{"compound": "PAt3O4", "space_group": "P-1", "method": "r²SCAN+rVV10", "net magnetic moment [μB/atom]": 0.00}
{"compound": "La3InO6", "space_group": "Cmc21", "method": "r²SCAN", "formation energy [eV/atom]": -3.22}
{"compound": "Cu15Fe3Sc15GaAlTiO38N", "space_group": "P3, No. 143", "method": "r²SCAN+U, by a search for non-collinear orders", "net moment with spins free to turn [μB per formula unit]": 0.00}
{"compound": "Y2ZnGeO6", "space_group": "Cc", "method": "r²SCAN", "calculated band gap [eV]": 3.75}
{"compound": "Co7PtB", "space_group": "F-43m", "method": "r²SCAN", "density [g/cm³]": 10.51, "energy above competing phases [meV/atom]": 174, "cohesive energy [eV/atom]": 4.94, "states at Fermi level [per eV per atom]": 0.61}
{"compound": "(111) Ba(BF4)F surface", "space_group": "P2_1, No. 4", "method": "r²SCAN", "surface energy [J/m2]": 0.32}
{"compound": "Al5C3N", "space_group": "P6_3mc, No. 186", "method": "r²SCAN", "density [g/cm³]": 3.02, "energy above competing phases [meV/atom]": 55, "cohesive energy [eV/atom]": 5.54, "measured": "density = 3.039 g/cm³ (X-ray density, X-ray diffraction)"}
{"compound": "Ta4MnC3", "space_group": "P63/mmc", "system": "(10-11) surface", "method": "r²SCAN", "surface energy [J/m2]": 2.52}
{"compound": "MgNiAl5", "space_group": "P2/m, No. 10", "method": "r²SCAN", "volume [Å³/atom]": 16.1}
{"compound": "NaAgF2", "space_group": "R-3m, No. 166", "method": "r²SCAN", "density [g/cm³]": 4.68, "cohesive energy [eV/atom]": 3.46}
{"compound": "Sc2VN3", "space_group": "Immm, No. 71", "method": "r²SCAN", "volume [Å³/atom]": 10.5}
{"compound": "RbK2LiGe3Si", "space_group": "Pmn21", "system": "(101) surface", "method": "r²SCAN", "surface energy [J/m2]": 0.25}
{"compound": "LaRhSe", "space_group": "P2_13, No. 198", "method": "r²SCAN+rVV10", "calculated band gap [eV]": 0.45}
{"compound": "BaCaCl4F16", "space_group": "I-4, No. 82", "method": "HSE06", "calculated least direct gap [eV]": 5.29}
{"compound": "AgTeO3", "space_group": "R3, No. 146", "method": "r²SCANh", "calculated band gap [eV]": 2.42}
{"compound": "SbAsSe3", "space_group": "P3_1, No. 144", "method": "r²SCAN+rVV10", "volume [Å³/atom]": 28.4}
{"compound": "WGa9", "space_group": "Cmme, No. 67", "method": "r²SCAN", "density [g/cm³]": 6.67, "energy above competing phases [meV/atom]": 61, "cohesive energy [eV/atom]": 3.34, "states at Fermi level [per eV per atom]": 0.23}
{"compound": "AlTiTaO6", "space_group": "P321, No. 150", "method": "HSE06", "net magnetic moment [μB/atom]": 0.00}
{"compound": "Ir2WO7", "space_group": "P2_1/c, No. 14", "method": "r²SCAN+rVV10", "volume [Å³/atom]": 11.1}
{"compound": "ZnBeSe2", "space_group": "Pna2_1, No. 33", "method": "r²SCAN", "volume [Å³/atom]": 19.8}
{"compound": "GaTi3O6", "space_group": "P-1, No. 2", "method": "r²SCAN+U", "largest atomic moment [μB]": 0.67, "magnetisation [T]": 0.00, "lead of parallel spins over the best other order [meV per magnetic atom]": -2}
{"compound": "V2C18SbTe3", "space_group": "P-3m1, No. 164", "method": "r²SCAN", "remark": "the magnetic order is undecided", "largest atomic moment [μB]": 1.62, "magnetisation [T]": 0.07, "size of the spin polarisation at Fermi level [%]": 61, "lead of parallel spins over the best other order [meV per magnetic atom]": 0.0}
{"compound": "KNaTi2Te4", "space_group": "P-3m1, No. 164", "method": "r²SCAN", "calculated band gap [eV]": 0.25}
{"compound": "Ga2Se", "space_group": "P-3m1", "method": "r²SCAN+rVV10", "density [g/cm³]": 5.10, "energy above competing phases [meV/atom]": 224, "cohesive energy [eV/atom]": 3.15, "states at Fermi level [per eV per atom]": 0.24, "measured": "Ga2Se (phase not stated): density = 5.02 g/cm³"}